First-principles data

* monoclinic V<sub>4</sub>O<sub>7</sub>F (No. 8): r²SCAN+U density 4.50 g/cc, decomposition energy (negative if stable) 7 meV/atom
* orthorhombic CaVO<sub>3</sub>: r²SCAN+U density 4.29 g/cc, decomposition energy (negative if stable) -6 meV/atom [lab value: density 4.291 g/cm³ (perovskite type, X-ray cell volume)]
* CmAu (Pnma): r2SCAN density 14.69 g/cc, decomposition energy (negative if stable) 14 meV/atom, E<sub>coh</sub> 4.41 eV atom⁻¹, electronic density of states at the Fermi level N(E<sub>F</sub>) 0.67 per eV per atom
* monoclinic Fr<sub>5</sub>Zr<sub>2</sub>Br<sub>2</sub>F<sub>11</sub> (No. 12): r2SCAN density 4.86 g/cc, decomposition energy (negative if stable) 36 meV/atom
* FeThI4Cl2 (C2/c): r²SCAN+U density 4.37 g/cc, decomposition energy (negative if stable) 49 meV/atom
* MnP-type molybdenum monoarsenide (No. 62): r²SCAN+rVV10 density 8.80 g/cc, decomposition energy (negative if stable) 36 meV/atom, E<sub>coh</sub> 4.82 eV atom⁻¹, electronic density of states at the Fermi level N(E<sub>F</sub>) 0.50 per eV per atom
* orthorhombic divanadium carbide (No. 60): r2SCAN density 5.84 g/cc, decomposition energy (negative if stable) 9 meV/atom, E<sub>coh</sub> 6.22 eV atom⁻¹, electronic density of states at the Fermi level N(E<sub>F</sub>) 0.46 per eV per atom [lab value: V2C (phase not stated): density 5.665 g/cm³ (X-ray)]
* triclinic TlMg<sub>2</sub>Br<sub>6</sub> (thallium magnesium bromide) (No. 2): r²SCAN+rVV10 density 4.71 g/cc, E<sub>coh</sub> 2.97 eV atom⁻¹
* cubic magnesium ferrite (No. 227): r²SCAN+U density 4.38 g/cc, decomposition energy (negative if stable) 39 meV/atom [lab value: density 4.52 g/cm³ (spinel, given as specific gravity)]
* Cu3AlS4 (P-43m): r²SCAN+rVV10 density 4.06 g/cc, decomposition energy (negative if stable) 3 meV/atom, E<sub>coh</sub> 4.18 eV atom⁻¹, electronic density of states at the Fermi level N(E<sub>F</sub>) 0.71 per eV per atom
* Ba2YbReO6 (Fm-3m): r2SCAN density 8.34 g/cc, decomposition energy (negative if stable) -55 meV/atom, E<sub>coh</sub> 5.92 eV atom⁻¹, electronic density of states at the Fermi level N(E<sub>F</sub>) 0.49 per eV per atom
* spinel cadmium chromite: r²SCAN+rVV10 density 5.89 g/cc, decomposition energy (negative if stable) -21 meV/atom, E<sub>coh</sub> 5.06 eV atom⁻¹ [lab value: density 5.79 g/cm³ (cubic, 290 K)]
* Li2SiO3 (C2/c): r2SCAN density 3.43 g/cc, decomposition energy (negative if stable) 168 meV/atom, E<sub>coh</sub> 5.29 eV atom⁻¹ [lab value: Li2SiO3 (Cmc21): density 2.52 g/cm³ (298 K)]
* CrMn3B2 (Fmm2): r2SCAN density 7.23 g/cc, decomposition energy (negative if stable) 75 meV/atom, E<sub>coh</sub> 4.50 eV atom⁻¹, electronic density of states at the Fermi level N(E<sub>F</sub>) 0.54 per eV per atom
* orthorhombic Ce<sub>2</sub>ScB<sub>5</sub> (cerium scandium boride) (No. 51): PBE density 6.16 g/cc, decomposition energy (negative if stable) 47 meV/atom, E<sub>coh</sub> 6.08 eV atom⁻¹, electronic density of states at the Fermi level N(E<sub>F</sub>) 0.61 per eV per atom
* Sb2PoO2 (C2/m): r²SCAN+rVV10 density 8.04 g/cc, E<sub>coh</sub> 3.51 eV atom⁻¹, electronic density of states at the Fermi level N(E<sub>F</sub>) 0.07 per eV per atom
* cubic germanium telluride (No. 215): r²SCAN+D4 density 6.34 g/cc [lab value: GeTe (R3m): density 6.14 g/cm³]
* NaSn2As2 (R-3m): PBE density 5.08 g/cc, decomposition energy (negative if stable) -12 meV/atom, E<sub>coh</sub> 2.93 eV atom⁻¹, electronic density of states at the Fermi level N(E<sub>F</sub>) 0.34 per eV per atom
* hexagonal GdBeGe (gadolinium beryllium germanide) (No. 187): r2SCAN density 7.16 g/cc, E<sub>coh</sub> 4.61 eV atom⁻¹, electronic density of states at the Fermi level N(E<sub>F</sub>) 0.429 per eV per atom
* rhombohedral Mg<sub>3</sub>O(CN<sub>2</sub>)<sub>2</sub> (No. 160): r2SCAN density 2.50 g/cc, decomposition energy (negative if stable) 106 meV/atom, E<sub>coh</sub> 5.33 eV atom⁻¹
* hexagonal KSnN (potassium tin nitride) (No. 186): vdW-DF-cx density 4.68 g/cc
* trigonal BiCrIrO<sub>6</sub> (bismuth chromium iridium oxide) (No. 149): r²SCAN+U density 8.17 g/cc
* SiO2 (P61): PBE density 1.93 g/cc, decomposition energy (negative if stable) 6 meV/atom, E<sub>coh</sub> 6.38 eV atom⁻¹ [lab value: SiO2 (amorphous, fused quartz): density 2200 kg/m³ (298 K); SiO2 (amorphous, silica glass): cohesive energy 6.42 eV per atom (mean atomisation enthalpy)]
* triclinic NiRhF<sub>7</sub> (nickel rhodium fluoride) (No. 2): r²SCAN+U density 3.72 g/cc, decomposition energy (negative if stable) 24 meV/atom